Calculated properties

## Fe2NbTe3 in P21/m
r2SCAN+rVV10 results
nearest-neighbour spacing d(Fe–Fe): 2.38 Å
minimum iron–tellurium bond distance d_min: 2.63 Å
minimum niobium–tellurium bond distance d_min: 2.74 Å

## rhombohedral ordered Sn₀.₅Ge₀.₅Sb in R3̄m, rhombohedral
r2SCAN+rVV10 results
minimum germanium–antimony bond distance d_min: 2.90 Å
minimum tin–antimony bond distance d_min: 3.03 Å

## cubic Fr₂YCuBr₆ in Fm3̄m, cubic
r2SCAN+rVV10 results
minimum copper–bromine bond distance d_min: 2.67 Å
minimum yttrium–bromine bond distance d_min: 2.79 Å
minimum francium–bromine bond distance d_min: 3.86 Å

## monoclinic NaTl(SO₄)₂ in C2/m, monoclinic
DFT (r2SCAN) results
minimum sulfur–oxygen bond distance d_min: 1.44 Å
minimum thallium–oxygen bond distance d_min: 2.23 Å
minimum sodium–oxygen bond distance d_min: 2.31 Å

## monoclinic Li₂RhCl₆ in P2₁/c, monoclinic
DFT (r2SCAN) results
minimum rhodium–chlorine bond distance d_min: 2.29 Å
minimum lithium–chlorine bond distance d_min: 2.46 Å

## triclinic Li₇PaO₆ in P1, triclinic
DFT (r2SCAN) results
minimum lithium–oxygen bond distance d_min: 1.84 Å
minimum protactinium–oxygen bond distance d_min: 2.16 Å

## trigonal Rb₂MgNiH₆ in P3̄m1, trigonal
DFT (r2SCAN) results
minimum nickel–hydrogen bond distance d_min: 1.72 Å
minimum magnesium–hydrogen bond distance d_min: 1.97 Å
minimum rubidium–hydrogen bond distance d_min: 2.93 Å

## monoclinic LaCoAg in C2/m, monoclinic
DFT (r2SCAN) results
nearest-neighbour spacing d(Co–Co): 2.26 Å
minimum cobalt–silver bond distance d_min: 2.64 Å
minimum lanthanum–cobalt bond distance d_min: 2.67 Å